Compound; Symmetry; Method; Result
Ga4Sb3P; P-43m; DFT-PBE; "density 5.096 g/cm³; mean distance to the nearest neighbour 2.542 Å; lattice constant a 6.037 Å; mean distance from P to its 4 nearest neighbours 2.468 Å; mean distance from Sb to its 4 nearest neighbours 2.666 Å"
monoclinic Cd₄Zn₄S₄Se₃Te; Pm, No. 6; DFT-PBE; "density 4.920 g/cm³; mean distance to the nearest neighbour 2.476 Å; lattice constant a 7.227 Å; lattice constant b 4.146 Å; lattice constant c 13.74 Å; β of the conventional cell 99.32 °"
monoclinic AlGaP₂; Cm, No. 8; DFT-PBEsol; "density 3.246 g/cm³; mean distance to the nearest neighbour 2.360 Å; lattice constant a 16.79 Å; lattice constant b 3.860 Å; lattice constant c 7.720 Å; β of the conventional cell 103.3 °"
monoclinic Sn₂Ge₆TeSSe₆; Cm, No. 8; rVV10; "density 5.139 g/cm³; mean distance to the nearest neighbour 2.628 Å; lattice constant a 9.330 Å; lattice constant b 8.014 Å; lattice constant c 12.21 Å; β of the conventional cell 112.3 °"
trigonal Al₃SbAs₂; P3m1, No. 156; DFT-PBEsol; "density 3.914 g/cm³; mean distance from Al to its 4 nearest neighbours 2.532 Å"
triclinic In₃Y₅O₁₂; P1, No. 1; DFT (r2SCAN); "density 6.112 g/cm³; mean distance to the nearest neighbour 2.181 Å; lattice constant a 5.626 Å; lattice constant b 5.808 Å; lattice constant c 8.158 Å; mean distance from In to its 6 nearest neighbours 2.192 Å"
monoclinic SnCaGeO₅; C2/c, No. 15; DFT-PBEsol; "density 5.021 g/cm³; mean distance to the nearest neighbour 1.880 Å; lattice constant a 6.786 Å; lattice constant b 9.113 Å; lattice constant c 7.265 Å; β of the conventional cell 113.5 °"
tetragonal Zr₄CaSrBa₂O₁₂; I4/mmm, No. 139; DFT-PBE; "density 5.404 g/cm³; mean distance to the nearest neighbour 2.257 Å; lattice constant a 5.930 Å; lattice constant c 16.77 Å; mean distance from Sr to its 12 nearest neighbours 2.934 Å; mean distance from Ca to its 12 nearest neighbours 2.926 Å"
Zn2SnGeS6; R3; DFT-PBE; "density 4.338 g/cm³; mean distance to the nearest neighbour 2.437 Å; lattice constant a 6.321 Å; lattice constant c 17.07 Å; mean distance from Sn to its 6 nearest neighbours 2.611 Å; mean distance from Ge to its 6 nearest neighbours 2.471 Å"
rhombohedral LuYLa₆O₁₂; R3̄, No. 148; DFT-PBE; "density 6.123 g/cm³; mean distance to the nearest neighbour 2.303 Å; lattice constant a 10.11 Å; lattice constant c 11.85 Å; mean distance from Y to its 6 nearest neighbours 2.275 Å; mean distance from Lu to its 6 nearest neighbours 2.264 Å"
monoclinic Si₅GeC₄; Cm, No. 8; DFT-PBE; "density 3.397 g/cm³; mean distance to the nearest neighbour 1.884 Å; lattice constant a 17.54 Å; lattice constant b 3.162 Å; lattice constant c 4.767 Å; β of the conventional cell 105.1 °"
trigonal LiNa₅; P3̄m1, No. 164; DFT-PBEsol; "density 1.006 g/cm³; mean distance to the nearest neighbour 3.451 Å; lattice constant a 5.744 Å; lattice constant c 7.045 Å; mean distance from Li to its 8 nearest neighbours 3.505 Å; mean distance from Na to its 8 nearest neighbours 3.522 Å"